AgCo2Cu2In (P-6m2) was studied in SevenNet-l3i5 (machine-learned potential), where its wavenumber of the lowest-lying optical phonon at the Brillouin zone centre (negative if imaginary) equals -67.22 1/cm.